Simulation summary

Compound, Symmetry, Theory, Result
CrCo2Ir, Cmcm, DFT (r2SCAN), states at Fermi level with spin-orbit coupling 0.57 per eV per atom; cohesive energy with spin-orbit coupling 4.83 eV/atom
Sn5SbTe4, I4/mmm, r²SCAN+rVV10, states at Fermi level with spin-orbit coupling 0.25 per eV per atom
Ti2MoSn, P4/mmm, DFT (r2SCAN), states at Fermi level with spin-orbit coupling 0.48 per eV per atom
SrMgCuSn2, I-4m2, DFT (r2SCAN), states at Fermi level with spin-orbit coupling 0.22 per eV per atom
Pd2AlSn4, R-3m, DFT (r2SCAN), states at Fermi level with spin-orbit coupling 0.36 per eV per atom
Ni4PtSn, P6/mmm, DFT (r2SCAN), states at Fermi level with spin-orbit coupling 1.13 per eV per atom
Ta2CrRu, P4/mmm, DFT (r2SCAN), states at Fermi level with spin-orbit coupling 0.33 per eV per atom; cohesive energy with spin-orbit coupling 6.42 eV/atom
ThGaAl, P-6m2, DFT (r2SCAN), states at Fermi level with spin-orbit coupling 0.15 per eV per atom